Q: What does r²SCAN give for an O atom (bonded to 1 In, 1 Ga and 1 Zn; 2.80 Å from the defect) at an O vacancy holding two H (charge 0; as two H on metals; the missing O was bonded to 2 In, 1 Ga and 1 Zn; nearest metals In at 2.1 Å, Zn at 2.2 Å, Ga at 2.3 Å, In at 2.6 Å and Zn at 3.0 Å) in amorphous InGaZnO4 (remark: not checked against measurements; a learned potential made the glass; with the core hole its sign may differ)?
A: The O 1s binding energy shift in the initial-state approximation, relative to the O mean in the pristine film is -0.25 eV and the O 1s binding energy shift in the initial-state approximation, relative to the same atom without the defect is 0.00 eV.

Q: What does TASK on r2SCAN geometries give for InGaZnO4:Lu (R3m, 25% substitution on the Ga site, [Lu] = 3.1×10²¹ cm⁻³) (crystalline, separate Ga and Zn layers, periodic dopants (q = 0), undoped r2SCAN cell, w/o SOC) (remark: the same calculation in HSE06 missed its lab check)?
A: The calculated ΔEg on doping (host-like band edges) is 0.190 eV.

Q: What does r2SCAN + T-matrix and Boltzmann transport give for a Cu interstitial (Cu_i) in zinc-blende indium phosphide (defects of charge +1 at 1×10²⁰ cm⁻³, 300 K, single-mode relaxation time approximation, no scattering by free electrons or holes) (remark: this method missed its lab check on dopants that give free carriers; the defect's scattering is probably a little low; rough, as an atom is too loosely held to be harmonic)?
A: The phonon frequency at 50% thermal conductivity accumulation is 1.1 THz and the phonon MFP at 50% thermal conductivity accumulation is 340 nm.

Task: estimate the ωB97M-V//ωB97X-D3(BJ) result for the gas-phase dissociation LaCl2(NEtMe)⁻ → LaCl(NEtMe)⁻ + Cl (remark: not checked against measurements).
Answer: dissociation energy (T = 0 K) 5.44 eV

Q: What does r2SCAN-D4//ωB97X-D3(BJ) give for the gas-phase dissociative electron attachment e⁻ + TeCl(NHMe) → TeCl + NHMe⁻ (remark: not checked against measurements)?
A: The thermochemical threshold at 0 K is 1.77 eV.

Task: estimate the r2SCAN+rVV10 result for adsorbed Si3H8 on alpha-cristobalite SiO2(101), 4.9 single SiOH/nm² (non-dissociative adsorption, θ = 0.61 nm⁻²) (remark: some Bader basins are ill defined).
Answer: Q_Bader(adsorbate), net 0.02 e

Q: What does RPBE give for the jump of one host W atom into a neighboring W vacancy in W (tungsten) (space group Im-3m) (d = 2.74 Å, Δ(x, y, z) = (0.5, 0.5, 0.5) in fractional coordinates) (remark: not checked against measurements)?
A: The energy barrier Eb is 1.80 eV.

Q: What does transition-state theory on r2SCAN+rVV10 give for bis(cyclopentadienyl)ruthenium adsorbed on a full inhibitor layer of acetic acid (bound by AcOH → C2H3O2* + ½ H2; 6.7 per nm²), less one molecule per cell, on bare Cu(111) (1.48 nm² cell) (remark: not checked against measurements; with estimated vibrations)?
A: The Arrhenius activation energy Ea,des for desorption of the intact molecule, T = 250 °C is 0.53 eV, the log10 of the attempt frequency for molecular desorption in s⁻¹ at 250 °C is 16.3, the decadic logarithm of the molecular desorption rate constant in s⁻¹ at 150 °C is 10.0, the decadic logarithm of the molecular desorption rate constant in s⁻¹ at 250 °C is 11.2 and the decadic logarithm of the molecular desorption rate constant in s⁻¹ at 350 °C is 12.0.